Task: estimate the rev-vdW-DF2//r2SCAN+rVV10 result for a neutral S atom on Si's site in Br-terminated Si(001)-(2×1) (A = 2.36 nm² per surface cell) (remark: r2SCAN+rVV10 missed its lab check).
Answer: energy of the atom in the third layer between the dimer rows relative to the ninth layer 0.13 eV, E_seg, 9th → 4th layer, between dimer rows (negative if favorable) 0.02 eV, energy change on moving the atom from the ninth to the fourth layer, beneath a dimer row -0.10 eV, segregation energy to the 6th atomic layer from the 9th (negative = energetically favored) 0.00 eV and ΔE_seg(9→1), site Br lost to the gas phase as ½ Br2, negative = favourable 0.03 eV